Calculated properties

amorphous oxide with a metal composition of In:Ga:Zn = 2:1:3, 24 In atoms, quenched, defect-free, sample ID 6 by r²SCAN (remark: not checked against measurements; a learned potential made the glass) -> site-to-site standard deviation of the initial-state indium 1s core-level shift 0.25 eV, lowest In 1s binding energy relative to the mean over In atoms (initial state) -0.41 eV, maximum initial-state In 1s binding-energy shift relative to the mean over these atoms 0.53 eV
amorphous In₂O₃, 72 In atoms, quenched, defect-free, sample ID 5 by r²SCAN (remark: not checked against measurements; a learned potential made the glass) -> site-to-site standard deviation of the initial-state indium 1s core-level shift 0.24 eV, lowest In 1s binding energy relative to the mean over In atoms (initial state) -0.52 eV, maximum initial-state In 1s binding-energy shift relative to the mean over these atoms 0.56 eV